Computed values

orthorhombic Ba₂MgPd₂Al in Ibam was studied in r2SCAN+rVV10 (remark: metallic, and in good metals electrons carry most of the heat), where its bulk over shear modulus equals 1.95, its longitudinal sound speed equals 2.53 km/s, its transverse sound speed equals 1.40 km/s, its mean sound speed equals 1.56 km/s, its Debye temperature equals 153 K and its minimum lattice thermal conductivity equals 0.32 W/(m K).
Within r2SCAN+rVV10, monoclinic CsNaBaBr₄ in P2₁/m is found to have a mean Bader basin volume (Cs) of 41.1 Å³, a mean Bader basin volume (Na) of 9.7 Å³, a mean Bader basin volume (Ba) of 28.6 Å³ and a mean Bader basin volume (Br) of 45.4 Å³.
monoclinic CoRhSe₄ in P2/m was studied in r2SCAN+rVV10, where its field gradient Vzz (Co) equals 2.05 ×10²¹ V/m², its field gradient's asymmetry (Co) equals 0.33, its quadrupole coupling size (Co) equals 20.9 MHz, its highest NQR line (Co) equals 4.42 MHz, its field gradient Vzz (Rh) equals 1.56 ×10²¹ V/m² and its field gradient's asymmetry (Rh) equals 0.96.
Within r2SCAN+rVV10, the Mössbauer signal from 119Sn nuclei in tetragonal SrCa₂SnN in P4/mmm is found to have an isomer shift against CaSnO3 or SnO2 (Sn) of 1.94 mm/s, a quadrupole splitting (Sn) of 0.51 mm/s, a field gradient Vzz (Sn) of -6.11 ×10²¹ V/m² and a field gradient's asymmetry (Sn) of 0.00.
Within DFT (r2SCAN), orthorhombic UMoC₂ in Pnma is found to have an interband ε2 (0.5 eV) of 59, an interband ε2 (0.75 eV) of 46, an interband ε2 (1 eV) of 37, an interband ε2 (1.25 eV) of 29, an interband ε2 (1.5 eV) of 25 and an interband ε2 (2 eV) of 19.
Within DFT (r2SCAN), LiTiO(PO4) in Pnma is found to have a hole mass (along b) of 1.6 m_e, a hole mass (along c) of 3.9 m_e and a hole mass (along a) of 6.0 m_e.
Within DFT (r2SCAN), ThIr2 in Fd-3m is found to have an absorption of a small sphere in water (400 to 700 nm) of 11 μm²/μm³ and an absorption of a small sphere in water (700 to 1350 nm) of 3.4 μm²/μm³.
Within hybrid DFT (HSE06), BaZnBe2F8 in C2/m is found to have a calculated band gap of 8.5 eV.
Within DFT (r2SCAN), V3Ni4As4 in Pm is found to have a mean Bader charge (V) of 1.15 e, a mean Bader charge (Ni) of -0.13 e and a mean Bader charge (As) of -0.73 e.
tetragonal YCoGa₆ in P4/mmm was studied in DFT (r2SCAN), where its unscreened plasma energy of free electrons equals 5.01 eV, its least unscreened plasma energy over polarisations equals 4.45 eV, its lowest plasmon equals 14.66 eV, its sunlight absorbed by an opaque piece equals 39 %, its daylight through a 10 nm film equals 17 % and its width of hyperbolic range equals 0.00 eV.
Within DFT (r2SCAN), orthorhombic Ba₃BP₃O₁₂ in Ibca is found to have a mean Bader basin volume (Ba) of 25.1 Å³, a mean Bader basin volume (B) of 1.1 Å³, a mean Bader basin volume (P) of 2.9 Å³ and a mean Bader basin volume (O) of 16.4 Å³.
MgCdTe2 in R3m was studied in r2SCAN+rVV10, where its elastic constant (C11) equals 62.4 GPa, its elastic constant (C12) equals 31.9 GPa, its elastic constant (C13) equals 27.7 GPa, its elastic constant (C33) equals 64.6 GPa, its elastic constant (C44) equals 11.5 GPa and its elastic constant (C14) equals -5.2 GPa.